Simulation summary

Crystal	System	Method	Remark	Arrhenius activation energy of the reaction from the adsorbed state (250 °C) [eV]	Log10 of the prefactor of the reaction from the adsorbed state in s⁻¹ (250 °C)	Log10 of the rate constant of the reaction from the adsorbed state in s⁻¹ (250 °C)	Log10 of the reverse rate constant in s⁻¹ (250 °C)	Log10 of the reaction probability per collision (250 °C)
β-Si3N4(0001) with 6.0 OH and 6.0 NH per nm²	reaction Ru(tmm)(CO)3 → Ru(tmm)(CO)2* + CO (Ru(tmm)(CO)3 = tricarbonyl(trimethylenemethane)ruthenium) at a full inhibitor layer of (dimethylamino)trimethylsilane (bound by SiMe3(NMe2) + H* → SiC3H9* + C2H7N; 2.0 per nm²), 1.50 nm² cell, gas at 10 Pa	transition-state theory on r2SCAN+rVV10	not checked against measurements; a higher saddle may lie on the way; an unconfirmed saddle; the slab has a lower form; with estimated vibrations	2.91	13.6	-14.5	8.7	-28.8